Computed values

A neutral Sc-on-La antisite defect in LaScPd6 in P4/mmm, No. 123 (supercell size: 32 atoms, reference: pure elements) was studied in OFR2 (remark: doubtful: it includes the strain energy of another functional's geometry), where its formation enthalpy equals 0.1 eV.
Within HISS, a sheet of TaSe2 is found to have an electron work function of 5.7 eV.
Within r2SCAN+rVV10, an As dopant on a Sc site in wolframite-type ScTaO4 (1-in-4 replacement) is found to have a substitution energy of 8.0 eV.
a (010)-oriented Sr2LuNbO6 double perovskite surface (film thickness 8.7 Å) was studied in DFT-PBEsol, where its surface energy γ equals 1.2 J m-2.
a (100)-oriented TiNi4Cu3 surface in I4/mmm, No. 139 (film thickness 9.1 Å) was studied in DFT-HSE06, where its electron work function equals 4.4 eV.
Within DFT-PBEsol, a (110) slab of Zr2NbAg (roughly 7 Å in thickness, outermost Ag sites occupied by Cd) is found to have a density of states within about 0.2 eV of the Fermi energy of 1.250 states/eV per atom.
Within DFT-PBEsol, an Y dopant on an In site in L12 Pt3In (1-in-8 replacement) is found to have a density of states within about 0.4 eV of the Fermi energy of 0.676 states/eV per atom.
A neutral missing Ca atom (site 2 of 3) in Ca5AuZn4 in P4/mmm, No. 123 (supercell size: 40 atoms, reference: pure elements) was studied in SevenNet-l3i5 (machine-learned potential), where its formation enthalpy equals 1.4 eV.
The (101) surface of In4Sn in P4/nbm (9.2 Å film) was studied in SG4 (remark: doubtful: it includes the strain energy of another functional's geometry), where its surface energy γ equals 0.5 J m-2.
Cd3MgS2Se2 in C2/m was studied in DFT-PBEsol, where its mean atomic volume equals 21 Å³/atom.
Within r2SCAN+rVV10, a Cr dopant on a Mo site in ordered VW0.5Mo0.5Te4 in P3m1, No. 156 (1-in-4 replacement) (remark: doubtful) is found to have a calculated E_LUMO − E_HOMO of 0.057 eV.
Zr2Se3Te in Cm was studied in HSE06+D3, where its calculated energy gap equals 0.4 eV.
An O dopant on a N site (site 2 of 3) in Nb3CN2 in P-6m2, No. 187 (1-in-16 replacement) was studied in DFT-HSE06, where its density of states within about 0.4 eV of the Fermi energy equals 0.288 states/eV per atom.
ZrTa2WC4 in C2/m was studied in DFT-HSE06, where its mean atomic volume equals 11 Å³/atom.
A neutral Mg-on-Ge antisite defect in YbMgGe in Pnma, No. 62 (24-atom host supercell) was studied in DFT-r2SCAN, where its mean outward relaxation of the nearest neighbours around the defect equals 0.073 angstrom and its largest atomic shift in the host crystal equals 0.090 angstrom.
A W dopant on an Ag site in AgGaTe2 in I-42d, No. 122 (1-in-8 replacement) was studied in DFT-PBEsol, where its calculated E_LUMO − E_HOMO equals 0.000 eV.
A (001) slab of YMnGe (~14 Å thick, indexed on the ordered crystal's axes, outermost Y replaced by Mg) was studied in HISS, where its calculated energy gap equals 0.0 eV.
Within DD-r2SCANH, Ge substituting for P (site 2 of 2) in BaH2SiP4O14 in P-1 (1 in 8) is found to have a calculated E_LUMO − E_HOMO of 5.443 eV, a M_tot per cell of 1 μB and a maximum site-projected spin moment of 0.829 μB.
Within PET-MAD-S 1.6 (machine-learned potential), a (101)-oriented Pd5Ag surface in P4/mmm, No. 123 (film thickness 10.7 Å) is found to have a surface energy γ of 1.6 J m-2.
InAsO4 in I41/amd was studied in MACE-MPA-0+D3(BJ) (machine-learned potential) (remark: without LO-TO splitting), where its ω_max(Γ) equals 862 cm⁻¹.
Hf2ZrN4 in Cmcm was studied in DFT-PBEsol, where its Voigt–Reuss–Hill shear modulus equals 142.5 GPa, its Young's modulus (Voigt–Reuss–Hill average) equals 359.4 GPa, its νH equals 0.262, its longitudinal sound speed in the polycrystalline material equals 6.575 km s⁻¹, its transverse sound velocity vt of the polycrystalline aggregate equals 3.737 km s⁻¹ and its Debye temperature (elastic) equals 544.4 K.
A neutral O vacancy (site 3 of 3) in Zn2V3MnO8 in C2/m (28-atom cell, from the pure elements) was studied in DFT-r2SCAN (remark: doubtful: the cell isn't fully relaxed), where its formation enthalpy equals 4.9 eV.
Within MACE-MPA-0+D3(BJ) (machine-learned potential), Se substituting for O (site 2 of 3) in SO3 in P21/c (1 in 24) is found to have a substitution energy of 3.0 eV.
A 2D form of ordered Sn0.5Ge0.5S0.5Se1.5 in P21/m, No. 11 (2 monolayers) was studied in HSE06+D3, where its E_vac − E_VBM equals 6.4 eV.